Calculated properties

[r2SCAN+D3(BJ)] Hf3Sn2S7Se3 (space group P3m1), P at the Se position (PSe) (site 3 of 3), 1 out of 9: a-axis lattice constant = 3.675 angstrom, cell parameter along the c axis = 30.17 angstrom, average distance from the dopant site to its 3 nearest neighbors = 2.591 angstrom, per-atom volume change ΔV/V_0 = -0.445 %
[r²SCAN] Au2AgZn (space group P4/mmm): a-axis lattice constant = 3.017 angstrom, cell parameter along the c axis = 7.253 angstrom, density = 14.27 g/cc, mean NN distance = 2.748 angstrom, minimum nearest-neighbour distance = 2.694 angstrom